DFT results

Ti2AgCu in P4mm, on the lattice of Hf2AgCu by PET-MAD-S 1.6 (machine-learned potential) (remark: without LO-TO splitting) -> top optical phonon 251 cm-1
Mo3TaTi2 in Cmmm by PBEsol (remark: without LO-TO splitting) -> top optical phonon 259 cm-1
AsNS2F6 in C2/m, at 1.5 GPa by r2SCAN+D3(BJ) (remark: without LO-TO splitting) -> top optical phonon 1560 cm-1
Li3VSe2Te2 in Cmm2 by MACE-MPA-0 (machine-learned potential) (remark: without LO-TO splitting) -> top optical phonon 401 cm-1